Calculated properties

crystal & space group & functional & remark & result \\
\hline
Bi2CuScS5 & Cmc21 & r²SCAN + SOC & - & hole-band spin splitting 0.00 meV; VB spin-splitting coefficient α 0.05 eV Å; SOC-induced conduction-band spin splitting 53 meV; conduction band spin splitting parameter αc 0.66 eV Å \\
Pd8AlSi2 & C2/m & r2SCAN & - & EFG tensor eigenvalue Vzz for Al 1.55 ×10²¹ V/m²; asymmetry parameter of the electric field gradient at Al 0.33; magnitude of the Al quadrupole coupling constant 5.49 MHz; highest pure quadrupole resonance frequency of aluminum 1.61 MHz; EFG tensor eigenvalue Vzz for Si -0.84 ×10²¹ V/m²; asymmetry parameter of the electric field gradient at Si 0.18 \\
Ca2Mg3Sn4 & Cmce & r2SCAN & - & unscreened plasma energy of the conduction electrons 3.78 eV; minimum principal-axis bare plasma energy ħω_p,min 2.88 eV; lowest plasmon frequency 12.44 eV; plasmonic quality factor −ε1/ε2 at 633 nm 0.10; αs (opaque sample) 33 %; luminous transmittance of a 10 nm thick film 31 % \\
Li4SrP2 & R-3m & r2SCAN & - & in-plane (ab) electron effective mass 0.56 m₀; electron effective mass along c 0.34 m₀ \\
SrNiGa2 & Cmcm & r2SCAN & - & heat of formation -0.49 eV per atom \\
Pd2AuBi2 & C2/m & r2SCAN & - & density of electronic states at εF 0.44 per eV per atom \\
YNiSn & P-62m & r2SCAN & - & intensity reflection coefficient at 450 nm 47 %; intensity reflection coefficient at 550 nm 46 %; intensity reflection coefficient at 633 nm 57 %; intensity reflection coefficient at 650 nm 58 % \\
LaCu3Ge & Cmcm & r2SCAN & - & Ge 4s electron count per atom (filled states) 1.5; germanium 4s band centre (filled states only, Fermi level at zero) -8.65 eV; Ge 4p electron count per atom (filled states) 3.4; germanium 4p band centre (filled states only, Fermi level at zero) -2.67 eV \\
CsAgTcCl6 & P-31c & r²SCAN+rVV10 & - & DOS effective mass md* of the conduction band 11 m₀; effective density of states in the conduction band at 300 K 9.1e+20 cm^-3; energy separation to the next conduction band of the same spin 0.00 eV; mdh* 23 m₀; Nv at 300 K 2.8e+21 cm^-3; valence-band separation Ev1 − Ev2 within the VBM spin channel 0.00 eV \\
Mg2InIrO6 & R3 & r2SCAN & - & volume per atom 11.0 Å3/atom \\
half-Heusler ScPdSb & - & r2SCAN & - & Sb 5p electron count per atom (filled states) 3.9; DOS-weighted average of E − E_VBM over occupied Sb 5p states -3.47 eV \\
Pt2Zn & P2/m & r2SCAN & - & shear modulus G 69.8 GPa; Young's modulus 190 GPa; Poisson's ratio 0.36; density ρ 17.3 g cm⁻³; bulk modulus −V(∂P/∂V) 221 GPa; universal anisotropy factor AU 0.97 \\
Pd2Au2Zn5 & P-1 & r2SCAN & - & heat of formation -0.34 eV per atom \\
VMo4Rh5 & Pmmm & r2SCAN & - & dNN(Rh–Rh) 2.66 Å; NN V–Mo separation 2.68 Å; NN Mo–Rh separation 2.72 Å \\
TiNi2Pd3 & Cmmm & r2SCAN & - & logarithmic derivative of the magnetic moment with respect to volume 5.73; bulk modulus −V(∂P/∂V) 189 GPa \\
AcTl2O & P4/nmm & r²SCAN+rVV10 & - & calculated Eg (with SOC) 0.00 eV \\
Ba2MgAl3Sn4 & P-4m2 & r2SCAN & metallic, and in good metals electrons carry most of the heat & Pugh's ratio B/G 2.01; longitudinal sound velocity 3.88 km s⁻¹; shear sound velocity 2.12 km s⁻¹; mean sound velocity vm 2.37 km s⁻¹; Debye temperature 232 K; minimum phonon thermal conductivity 0.49 W m-1 K-1 \\
Hf4GaC2P & P-6m2 & r2SCAN & - & intensity reflection coefficient at 450 nm 42 %; intensity reflection coefficient at 550 nm 43 %; intensity reflection coefficient at 633 nm 48 %; intensity reflection coefficient at 650 nm 50 % \\
La6Ni2Ge & Immm & r2SCAN & - & plasma frequency ωp 1.98 eV; Fermi-surface rms average of vF 2.25 ×10⁵ m/s; figure of merit ρ0λ 30.1 ×10⁻¹⁶ Ω m²; minimum plasma energy ħω_p 1.71 eV; maximum plasma frequency 2.14 eV; best-axis ρλ 27.1 ×10⁻¹⁶ Ω m² \\
Bi2O3 & P1 & r2SCAN & - & average atomic basin volume of bismuth from Bader analysis 20.9 Å^3; average atomic basin volume of oxygen from Bader analysis 15.0 Å^3 \\
TaFe3B2 & P6/mmm & r2SCAN & - & EFG tensor eigenvalue Vzz for Ta -11.9 ×10²¹ V/m²; asymmetry parameter of the electric field gradient at Ta 0.00; magnitude of the Ta quadrupole coupling constant 913 MHz; highest pure quadrupole resonance frequency of tantalum 196 MHz; EFG tensor eigenvalue Vzz for Fe -4.47 ×10²¹ V/m²; asymmetry parameter of the electric field gradient at Fe 0.11 \\
Cs2Al2O(OH)6 & Aea2 & r2SCAN & - & Cs 5p electron count per atom (filled states) 5.9; DOS-weighted average of E − E_VBM over occupied Cs 5p states -5.86 eV; Al 3p electron count per atom (filled states) 0.7; DOS-weighted average of E − E_VBM over occupied Al 3p states -3.05 eV; O 2p electron count per atom (filled states) 5.2; DOS-weighted average of E − E_VBM over occupied O 2p states -1.93 eV \\
Ra3Mn2RuO9 & R3m & r²SCAN+U & - & valence-band separation Ev1 − Ev2 within the VBM spin channel 0.52 eV \\
C8H8N4O2 & P-1 & r²SCAN+rVV10 & - & heat of formation -0.18 eV per atom \\